Formula, Space group, Method, Result
Cl6 Cu2 Ga1, "C2/m, #12", r²SCAN+U+rVV10, shortest Cu–Cl distance 2.17 Å; shortest Ga–Cl distance 2.19 Å
Mg1 O6 Pd1 Y2, "R-3, #148", DFT-r2SCAN, energy spacing of the two uppermost valence bands 0.39 eV